- SrSnS2 (P2_1/c): r2SCAN and r2SCAN+rVV10 electronic permittivity 7.52, ionic permittivity 10.1, refractive index 2.74, birefringence 0.088, reflectance below the gap 0.217, electronic polarisability 17.0 Å³ per formula unit
- K2AuBi (Cmcm): HSE06 electronic permittivity 7.78, refractive index 2.79, birefringence 0.765, reflectance below the gap 0.223, electronic polarisability 22.7 Å³ per formula unit
- CsSO3F (P21/c): r²SCAN electronic permittivity 2.18, ionic permittivity 2.81, refractive index 1.48, birefringence 0.025, reflectance below the gap 0.037, electronic polarisability 7.55 Å³ per formula unit; vs experiment: CsSO3F (phase not stated): refractive index = 1.4755 (at 589 nm, in the basal plane)
- GdNbO4 (P2/c): HSE06 electronic permittivity 4.38, refractive index 2.09, birefringence 0.092, reflectance below the gap 0.125, electronic polarisability 9.55 Å³ per formula unit
- YAg2SbS4 (P2/m): r²SCAN (remark: has imaginary modes) electronic permittivity 11.7, refractive index 3.42, birefringence 0.465, reflectance below the gap 0.300, electronic polarisability 31.9 Å³ per formula unit, highest polar longitudinal frequency 275 cm-1
- Cu2Sc2Ge4O13 (P2_1/m): r2SCAN and HSE06 electronic permittivity 3.34, ionic permittivity 5.00, refractive index 1.83, birefringence 0.100, reflectance below the gap 0.085, electronic polarisability 27.5 Å³ per formula unit
- langasite-type Sr3Al3NbSi2O14: HSE06 electronic permittivity 3.01, refractive index 1.73, birefringence 0.033, reflectance below the gap 0.072, electronic polarisability 28.1 Å³ per formula unit
- Li3Sc(BO3)2 (P21/c): HSE06 electronic permittivity 2.85, refractive index 1.69, birefringence 0.050, reflectance below the gap 0.065, electronic polarisability 10.4 Å³ per formula unit